Q: What does PBEsol give for the Si<sub>C</sub> defect in diamond (C) (neutral)?
A: The Si-C bond length (4 nearest C atoms) is 1.72 Å and the radial force constant k<sub>r</sub> between Si and each of its 4 nearest C neighbours is 28.8 eV/Å².